## F9MgSbSi (R3c)
r²SCAN+rVV10 results
net spin moment: 0.00 μB/atom

## LiLuPt2Be8 intermetallic (R3m)
DFT-r2SCAN results
net spin moment: 0.00 μB/atom

## cobalt rhodium selenide (CoRhSe3) (R-3)
r²SCAN+rVV10 results
net spin moment: 0.00 μB/atom

## Re6RuOs intermetallic (P-6m2)
DFT-r2SCAN results
net spin moment: 0.00 μB/atom

## titanium niobium tungsten carbide (Ti2NbWC4) (P2/m)
DFT-r2SCAN results
net spin moment: 0.00 μB/atom

## B3O12PaTa2 (Fddd)
DFT-r2SCAN results
net spin moment: 0.00 μB/atom

## magnesium zinc arsenide (Mg2ZnAs2) (I41/acd)
DFT-r2SCAN results
net spin moment: 0.00 μB/atom

## magnesium cadmium oxide (Mg7CdO8) (R-3m)
DFT-HSE06 results
net spin moment: 0.00 μB/atom

## neodymium cobalt antimonide (NdCoSb2) (P4/nmm)
DFT-r2SCAN results
remark: 4f moments left out
net spin moment: 0.00 μB/atom

## cubic silver(I) phosphate
DFT-r2SCAN results
net spin moment: 0.00 μB/atom

## Nb3O7F (Cmm2)
DFT-HSE06 results
net spin moment: 0.00 μB/atom

## lithium gallium molybdenum oxide (LiGaMo4O8) (F-43m)
DFT-r2SCAN results
net spin moment: 0.00 μB/atom